Simulation summary

Task: estimate the r²SCAN result for W on Sr's site in Aurivillius-phase SrBi2Ta2O9 (Cmc21).
Answer: minimum W–O interatomic distance in charge state +1 2.06 Å, W off-site displacement, q = +1 1.12 Å, minimum W–O interatomic distance in charge state 0 2.06 Å and W off-site displacement, q = 0 1.20 Å